DFT results

the intermediate in the aqueous oxidation of the Si-Si bond of SiHF-Si on an edge of a ten-atom cage cut from silicon and capped with H, as on a (100) face (a cluster model of silicon) by H2SO5, 3 further explicit waters, etchant at 1 mol/L, its parts already together, multistep oxidation; at this point: adduct | ωB97M-V/SMD//B3LYP-D4 | WBI of the Si–Si bond to the leaving group 0.94 | central Si atomic charge (IAO) 0.78 e | IAO charge on the leaving Si 0.01 e | Si-O Wiberg bond order (new bond) 0.48
Mo [Im-3m], ordered alloy with Bi on 1 of 16 Mo sites, neutral Mo15Bi cell of symmetry Pm-3m | DFT-r2SCAN (remark: good to about 1 Å³) | ΔV per Bi atom vs. the undoped host 7.0 Å^3
adsorbed NH layer on ZrAl3(110) (D0₂₃ structure, Al-terminated), 1.47 nm² cell | r2SCAN+rVV10//rev-vdW-DF2 (remark: not checked against measurements; the surface itself rearranges; at best metastable in rev-vdW-DF2) | mean energy of formation per adsorbate from NH3(g) and H2(g) at 16.3 per nm² -0.65 eV
AlSb [F-43m], Rh on Al's site, with the pure elements as reservoirs | r2SCAN+rVV10 with HSE06 band edges (remark: not checked against measurements) | energy of defect formation with the Fermi level at the gap centre 2.00 eV | favoured charge state with the Fermi energy at the middle of the band gap 0.00 e
amorphous In-Zn-O with In:Zn = 2:1, O atom (bonded to 2 In and 1 Zn; to 2 In and 2 Zn without the defect; 2.56 Å from the defect) at an O vacancy (charge +2; the missing O was bonded to 2 In and 1 Zn; nearest metals In at 2.1 Å, Zn at 2.4 Å, In at 3.0 Å, Zn at 3.0 Å and In at 3.2 Å) | LAK on r2SCAN geometries (remark: such values missed their lab check; a learned potential made the glass; includes a lasting rearrangement of the glass) | ¹⁷O QCC (C_Q) 5.13 MHz
reaction Ni(dmap)2* → Ni(dmap)* + dmap* on Al/Ni-terminated NiAl(110) precovered with 4.9 C2H5 per nm², 1.64 nm² cell, dmap: 1-dimethylamino-2-propoxide | harmonic transition-state theory on RPBE//rev-vdW-DF2 (remark: the layer rearranges into a higher form than its reference, and a lower one may exist; the saddle is mainly another motion than the bond's breaking; may be too fast, as any rise to the separated fragments isn't counted; DFT didn't follow the whole path; the reactant is unbound in this method, so this means little) | log10 kf(200 °C) in s⁻¹ -12.9 | log10 kf(300 °C) in s⁻¹ -8.5 | log10 kf(400 °C) in s⁻¹ -5.3
tungsten [Im-3m, No. 229], ledge along [01-1] characteristic of vicinal planes tilted towards (111) from the (211) face, unreconstructed, one layer high, from the vicinal (533) surface with terraces 14.6 Å wide | DFT-PBEsol (remark: rough, as it depends on the slab's thickness; such dipoles came out smaller than the few measured ones) | step-induced dipole moment μ per edge repeat (μ > 0 lowers the work function) 0.164 D
the reaction Hf(cyclo[C(CH2)CHCHCHCH])(MeCp)* → Hf(MeCp)* + cyclo[C(CH2)CHCHCHCH]* on Hf/N-terminated HfN(100) | harmonic transition-state theory on r2SCAN+rVV10//rev-vdW-DF2 (remark: the same calculation in rev-vdW-DF2 missed its lab check on barriers; an adsorbate's ring lies on the surface, and has nearly left its metal; the barrier may be far too high, as the path may not begin at the reactant's lowest pose; DFT didn't follow the whole path) | log10 kf(200 °C) in s⁻¹ -4.0 | log10 kf(300 °C) in s⁻¹ -1.0 | log10 kf(400 °C) in s⁻¹ 1.1
clean wz-ZnO(10-10) surface, Ga atom (in C2H6Ga; bonded to 2 C, and to 2 O of the surface) of the adsorbed product of the step GaMe3 → GaMe2* + Me*, coverage 0.75 per nm² | r2SCAN ΔSCF on r2SCAN+rVV10 geometries (remark: its lab check passed, but had no case like this; its calibration, in a metal, may not carry over; the product may have lower forms) | Ga 2p3/2 binding energy (referenced to the vacuum level of the adsorbate-free surface, calibrated to one measured line) 1122.31 eV
single Pb atom on free-standing monolayer 1H-WS2 with one S of the top layer substituted by O, where it lands from below | r2SCAN+rVV10 | Pb Bader charge 0.26 e | Hirshfeld-partitioned spin magnetization on Pb 1.45 μ_B | N↑ − N↓ 2 μ_B | distance of closest approach between Pb and S atoms 2.67 Å
rutile titania [P42/mnm, No. 136], Ir(Ti), charge +3, spin 1, about D2h symmetry, nucleus: Ti with 6 O at 1.84 to 2.10 Å, 3.08 Å from the atom with the most spin, mean of 2 alike | PBEsol on HSE06 geometries (remark: hardly checked against measurements for such a metal; the ground state is unsure) | ⁴⁷Ti Fermi contact term a_iso -5.21 MHz | ⁴⁷Ti anisotropic hyperfine coupling b (A∥ = a + 2b) -1.18 MHz
amorphous Ga-Zn-O with Ga:Zn = 1:2, O atom (bonded to 2 Ga and 1 Zn; 3.45 Å from the defect) at an O vacancy with one H 4.0 Å away (charge -1; as H on metal; the missing O was bonded to 1 Ga and 2 Zn; the metals nearest to the vacant site are Zn at 1.4 Å, Zn at 1.7 Å, Ga at 2.1 Å, Ga at 3.1 Å and Zn at 3.2 Å) | DFT-r2SCAN (remark: not checked against measurements; a learned potential made the glass; metals trap two of the electrons, and in HSE06 such forms are almost never as stable as charge +1; without the cell's charged background, about 0.2 eV higher per unit of positive charge; with the core hole its sign may differ) | initial-state oxygen 1s core-electron binding energy minus its mean value in the film without defects 0.37 eV | O 1s binding energy shift in the initial-state approximation, relative to the same atom without the defect 0.05 eV
bare Re(0001) surface, reaction Ti(NMe2)4 → Ti(NMe2)3* + NMe2* (dissociative adsorption), 1.05 nm² cell | RPBE//r2SCAN+rVV10 (remark: r2SCAN+rVV10 missed its lab check on barriers) | activation barrier relative to the adsorbed state 0.74 eV | relative energy of the transition state (zero = separated reactants) 1.16 eV | activation energy for the back reaction 0.25 eV | ΔE‡_overall, largest rise from any state to a subsequent one 1.16 eV
gaseous AsMe2(SiMe3), name: dimethyl(trimethylsilyl)arsine | ωB97X-D3(BJ) | E_ZPE 5.091 eV
Sc–O bond cleavage in ScF2(H2O)-OSc(OH)2(H2O) (a cluster model of Sc2O3) by HF2⁻ in aqueous solution, 3 further explicit waters, etchant at 1 mol/L, a path on which the metal first binds the new group | ωB97M-V/C-PCM//B3LYP-D4 (remark: this method missed its lab check; includes the metal's uptake of water; the metal may hold too few waters; forms with a further bridge, which can be much lower, were left out) | Gibbs free energy of association of the separated reactants into the reactant complex at 25 °C -129.1 kJ mol⁻¹ | Gibbs free energy of the first transition state (Sc-F bond formation) relative to the separated reactants at 25 °C -95.5 kJ mol⁻¹ | Gibbs free energy of the first intermediate (bond intact, new non-water ligand on the metal) relative to the separated reactants at 25 °C -166.6 kJ mol⁻¹ | free energy of the second transition state (formation of the Sc–F bond) relative to the isolated reactants at 25 °C -132.7 kJ mol⁻¹ | free energy of intermediate 2, with the bond unbroken and a new non-aqua ligand on the metal centre, relative to the isolated reactants at 25 °C -182.4 kJ mol⁻¹ | free energy at 25 °C of the third activated complex (2 hydrogen transfers) with the separated reactants taken as zero -137.0 kJ mol⁻¹
4H-silicon carbide, F(i)-Si(C) pair, on the hexagonal site of C, net spin 0 μB at charge +1 and 1 μB at charge 0, in a metastable form at charge +1 | DD-r2SCAN (remark: one charge is never the lowest (negative U); from an extrapolated curve; such values missed their lab check) | structural relaxation energy of the q = 0 state from the atomic positions of the q = +1 state 2.25 eV
α-cristobalite SiO2(101) slab bearing 4.9 single silanols (≡Si-OH) per square nanometer of surface, band of the Hf-N stretch of N bonded to two C and Hf (mixed with the rock of CH3 bonded to N; symmetric N-C stretch of CH3 bonded to N; the higher in wavenumber of 2 such; one mode per cell) at the reacting site before the step O-Hf(C5H5)(NMe2)2* → O-HfH(C5H5)(NMe2)* + MeN=CH2 (earlier: HfCp(NMe2)3 binds at O-H and loses NMe2 as HNMe2), 1.6 nm² cell | DFT-PBEsol (remark: such values missed their lab check in r2SCAN+rVV10) | harmonic frequency 528 cm-1
amorphous 1:3:6 indium-gallium-zinc oxide, H atom (of a hydroxyl; nearest O at 0.967 and 2.14 Å; its O has Zn at 2.01 Å (which has 5 O), Ga at 2.06 Å (6 O)) at interstitial H (charge -1; as a hydroxyl; nearest metals Zn at 2.5 Å, Ga at 2.5 Å, Zn at 2.5 Å, Ga at 2.7 Å and Zn at 3.0 Å) | HSE06 on r2SCAN geometries (remark: such values missed their lab check, which had only other elements; a learned potential made the glass; metals trap two of the electrons, and in HSE06 such forms are almost never as stable as charge +1; includes a lasting rearrangement of the glass) | ²H C_Q 0.298 MHz | quadrupolar asymmetry 0.06
amorphous 1:1:2 indium-gallium-zinc oxide, O atom (neighbours Ga at 1.86 Å (which has 4 O), Zn at 2.07 Å (4 O), Zn at 2.19 Å (4 O), In at 2.20 Å (5 O); 2.89 Å from the defect) at an O vacancy (charge 0; the missing O was bonded to 1 In, 1 Ga and 2 Zn; nearest metals Zn at 1.8 Å, In at 1.9 Å, Zn at 1.9 Å, Ga at 2.5 Å and Zn at 3.4 Å) | LAK on r2SCAN geometries (remark: such values missed their lab check; a learned potential made the glass) | ¹⁷O QCC (C_Q) -2.64 MHz | quadrupolar asymmetry 0.47
titanium monosilicide [Pnma, No. 62], S(i), most stable site, S next to 4 Ti and 4 Si, S taken from H2S with release of H2 | PBEsol on rescaled r2SCAN geometries (remark: not checked against measurements) | solution energy without ZPE correction 2.73 eV | zero-point-corrected dissolution energy (zero-point term from r²SCAN) 2.66 eV
5-coordinated surface site of ScF3 (100), reaction Sc* + F* + Hacnac(g) → Sc(acnac)* + HF(g) (acnac = 4-iminopent-2-en-2-olate) at a top Sc atom (originally bonded to 5 F), 1.62 nm² cell | RPBE//r2SCAN+rVV10 (remark: not checked against measurements; includes a rearrangement of the surface) | reaction energy for uptake of the ligand 0.46 eV
B diffusion along the coincidence interface of Rh(111) with TiN(001), matched at 16:11 surface cells, rotated by 4.3°, TiN strained by 2.4% and -0.8% | RPBE (remark: the same calculation in r2SCAN missed its lab check; an idealized interface) | substitutional boron energy relative to the most stable boron state there 1.22 eV | energy of interstitial B above the most favourable B configuration there 0.00 eV
gas-phase oxidative-addition pathway from Pt(CH3)2(CO)2 + SiH2Cl2 to Pt(SiH2Cl)(CH3)2Cl(CO)2 | transition-state theory with Eckart tunneling on PBE0-D3(BJ)//ωB97X-D3(BJ) (remark: the same calculation in ωB97M-V missed its lab check on rates; part of the path wasn't followed, so the barrier may be higher; may be far slower at low pressure) | log10 of the high-pressure-limit rate constant (cm³ molecule⁻¹ s⁻¹) at 100 °C -37.2 | log10 of the high-pressure-limit rate constant (cm³ molecule⁻¹ s⁻¹) at 200 °C -32.6 | log10 of the high-pressure-limit rate constant (cm³ molecule⁻¹ s⁻¹) at 300 °C -29.5 | log10 of the high-pressure-limit rate constant (cm³ molecule⁻¹ s⁻¹) at 400 °C -27.4
monoclinic ZrO2 [P21/c], Mg on Zr's site next to Si on Zr's site, charge -2, C1 symmetry, atom: the defect's Si, with 4 O and 1 Mg as neighbours | DFT-r2SCAN (remark: the structure may be metastable in r2SCAN) | Einstein wavenumber ν̃_E in the stiffest direction with the remaining atoms held fixed 652 cm-1 | middle principal Einstein frequency of the atom with the rest of the lattice held fixed 638 cm-1 | lowest principal Einstein frequency of the atom with the rest of the lattice held fixed 523 cm-1